- tetragonal Au2RuCo (space group I-4m2, #119), cell parameters taken from RuRhAu2: PBEsol net moment 0.8 μB/atom
- omega-Fe (space group P6/mmm): r2SCAN+SOC net moment 2.8 μB/atom; vs lab value: Fe (α, bcc): saturation moment per atom 2.2 μB (low temperature)
- cubic CoRhFeSi (space group F-43m, #216), uniaxial strain ∥ [001]: -1%: HSE06 net moment 1.5 μB/atom
- monoclinic Pt2VS6 (space group C2/m, #12), cell parameters taken from SnPt2S6: rVV10 net moment 0.1 μB/atom